ωB97M-V/SMD//B3LYP-D4 run on reaction of water with Ge(OH)₃-OSiH₃ (SiGe oxide cluster model) that breaks the Ge–O bond in aqueous solution, etchant at 1 mol/L, no additional explicit waters, direct adduct-free path (remark: this method missed its lab check) finished: relative electronic energy of the pre-reactive complex (separated reactants set to zero) = -20.7 kJ/mol, electronic energy of the transition state relative to the separated reactants (Ge-O forms, Ge-O breaks and H transfer) = 74.7 kJ/mol, Eel(product complex) − Eel(separated reactants) = -7.2 kJ/mol
rev-vdW-DF2 run on bare Ta(110), ordered monolayer of the alkyne C14H26 (R-C≡CH → RCC* + ½ H2, R = dodecyl), 4.35 molecules per nm², 1 per cell (remark: this kind of calculation missed its lab check) finished: coating thickness t (highest atom of the surface before coating to highest atom of the monolayer, H ignored) = 14.1 Å
LAK on r2SCAN geometries run on amorphous Ga2O3, Ga atom (bonded to 5 O at 1.85 to 2.00 Å), defect-free, quenched sample 8 (remark: such values missed their lab check; a learned potential made the glass) finished: C_Q(⁷¹Ga) = -7.5 MHz
HSE06 run on monoclinic HfO2 [P21/c], S on O's site next to Ta on Hf's site, charge 0, spin 1/2, on the O site with 3 Hf at a mean 2.08 Å, about C1 symmetry, nucleus: O with 2 Hf at 2.06 to 2.08 Å and 1 Ta at 2.10 Å, 2.1 Å from the atom with the most spin (remark: the sign means little, as η is near 1) finished: ¹⁷O nuclear quadrupole coupling e²Qq/h = -2.36 MHz, EFG asymmetry (Vxx − Vyy)/Vzz = 0.99
LAK on r2SCAN geometries run on amorphous indium gallium zinc oxide with an atomic ratio of In:Ga:Zn = 1:3:2, H on metal at an O vacancy holding two H (charge 0) (remark: such values missed their lab check, which had only other elements; a learned potential made the glass; some sites aren't minima in HSE06; some sites include a lasting rearrangement of the glass) finished: site-averaged ²H NMR quadrupolar coupling magnitude C_Q (16 sites) = 0.074 MHz, min abs(C_Q) for ²H over 16 sites = 0.040 MHz, magnitude of the ²H NQCC C_Q, highest of 16 sites = 0.101 MHz, 1σ variation over 16 sites in the unsigned ²H NMR quadrupolar coupling C_Q = 0.018 MHz
HSE06 run on nitrogen substituting for oxygen together with added hydrogen near the amorphous Al₂O₃/amorphous InGa₃Zn₂O₈ interface, 0.2 Å deep in a-InGa₃Zn₂O₈, measured from interface 1 (remark: one site in one model; a metastable level; the passivant doesn't stay bonded at the defect; includes a wider rearrangement of the stack; an unsure charge correction; this method missed its lab check) finished: Fermi level above the amorphous InGa₃Zn₂O₈ VBM at which charge states +5 and +4 have equal formation energy = 1.50 eV
r2SCAN+rVV10 run on TaCl5 adsorbed on Ge(100)-(2×1), with one OH and one H on each dimer, and every OH on the same side of the row, coverage 0.78 per nm², intact (remark: a bond of the surface opens) finished: d_min(Ta_ads-O_surf) = 1.88 Å, shortest H-bond distance r(H···Cl), surface O-H donor = 2.15 Å, largest Δr(Ta–Cl) upon adsorption = 0.257 Å
PBEsol run on layered hexagonal AlN co-doped with 12.5 cat% Zn and 4.17 cat% W, held flat, relaxed lattice parameters and positions (zero stress), one Al₄₀Zn₆W₂N₄₈ SQS, no configurational averaging (remark: the same calculation in HSE06 missed its lab check) finished: calculated Eg (counting any defect levels) = 0.26 eV
LAK on r2SCAN geometries run on amorphous indium gallium zinc oxide with an atomic ratio of In:Ga:Zn = 1:4:1, O atom (bonded to 2 Ga and 1 Zn; 3.44 Å from the defect) at an O vacancy (charge +2; the missing O was bonded to 3 Ga; nearest metals Ga at 1.6 Å, Ga at 2.3 Å, Ga at 3.0 Å, Ga at 3.2 Å and Ga at 3.3 Å) (remark: such values missed their lab check; a learned potential made the glass; includes a lasting rearrangement of the glass) finished: ¹⁷O QCC (C_Q) = 5.69 MHz
HSE06//r2SCAN+rVV10 run on β-Si3N4(10-10) with 4.5 NH2 and 4.5 NH per nm², after replacing 1.5 NH2 per nm² by Br, 1.32 nm² cell finished: HOMO level of the slab's upper half relative to vacuum = -6.02 eV, lowest empty level of the top half of the slab, measured from vacuum = -1.01 eV
r2SCAN with semicore states run on amorphous indium gallium zinc oxide with an atomic ratio of In:Ga:Zn = 2:1:2, O atom (bonded to 3 In and 1 Zn at 2.09 to 2.49 Å), sample 6, generated by quenching, no defect introduced (remark: such values missed their lab check; a learned potential made the glass) finished: ¹⁷O QCC (C_Q) = 4.75 MHz
r2SCAN ΔSCF run on amorphous In-Zn oxide (In:Zn = 5:1), In atom (with a share of the trapped electrons; neighbours O at 2.10, 2.15, 2.19, 2.33 and 2.60 Å; nearest metal In at 3.10 Å; 1.85 Å from the defect) at an O vacancy (charge 0; the missing O was bonded to 3 In; nearest metals In at 1.7 Å, In at 1.8 Å, In at 2.1 Å, In at 3.5 Å and In at 3.8 Å) (remark: not checked against measurements; a learned potential made the glass; it may ionize in a larger cell) finished: In 3d core-level binding energy shift relative to the In average in the defect-free film = -0.26 eV